First-principles data

r2SCAN-L run on Sr3Y2MoO9 (space group P-3m1), with the lattice vectors of Ba3Y2MoO9 finished: mean electron effective mass = 0.91 electron masses
r2SCAN run on Hf2ZrSiSe8 (space group P-42m) finished: mean electron effective mass = 0.25 electron masses
SOGGA run on HgMg4Se2Te3 (space group R3m) finished: mean electron effective mass = 0.11 electron masses
LDA run on AlGa3O6 (space group R3) finished: mean electron effective mass = 0.28 electron masses
WC run on CaB2O3F2 (space group P31m), on the lattice of SrB2O3F2 finished: mean electron effective mass = 0.61 electron masses
WC run on Ag2Ge4O9 (space group Pca21) finished: mean electron effective mass = 0.27 electron masses
HSE06 run on BaHfAsPO8 (space group Cm), biaxial ε∥ = +2.4%, (100) plane finished: mean electron effective mass = 0.64 electron masses
r2SCAN+rVV10 run on InAl4PSb4 (space group I-4), at 1 GPa finished: mean electron effective mass = 0.31 electron masses
r2SCAN run on In2AlGaS4 (space group P1) finished: mean electron effective mass = 0.25 electron masses
vdW-DF-cx run on BaHfN2 (space group P4/nmm) (remark: doubtful) finished: mean electron effective mass = 0.27 electron masses
LDA run on C4H10N2S4 (space group P21/c), [010]–[001] shear strain: +1.5% finished: mean electron effective mass = 1.30 electron masses
HSE06+D3 run on CSe2 (space group P42/mnm), at 6 GPa finished: mean electron effective mass = 0.49 electron masses